formula & system & theory & remark & shift of the vacuum level by the adsorbate (relative to the adsorbate-free surface) [eV] \\
\hline
clean (-111)-oriented monoclinic HfO2 surface & intact adsorbed XeF2, surface coverage 0.76 nm⁻² & r²SCAN on r²SCAN+rVV10 geometries & at best metastable, as a reacted form is lower & -0.41 \\
fluorine-passivated Si(100)-2×1 surface with a single F on every dimer atom & reacted Si2H6 (split into H4Si (with no bond to the surface) and FH2Si (with F from the slab, on Si)), surface coverage 0.85 nm⁻² & r²SCAN on r²SCAN+rVV10 geometries & other products may be lower & -0.59 \\
(101) face of alpha-cristobalite SiO2 carrying 4.9 hydroxyls per square nanometre as single silanols & adsorbed product of the step O-H* + VO(OiPr)3 → O-V(OH)(OiPr)3*, surface coverage 0.61 nm⁻² & r²SCAN on r²SCAN+rVV10 geometries & the product may have lower forms & -0.72 \\
hydroxyl-covered anatase TiO2(001) with a terminal OH density of 4.7 × 10¹⁴ cm⁻² & intact adsorbed MeCHO, surface coverage 0.78 nm⁻² & r²SCAN on r²SCAN+rVV10 geometries & the real surface's full reconstruction is left out; at best metastable, as a reacted form is lower & -0.75 \\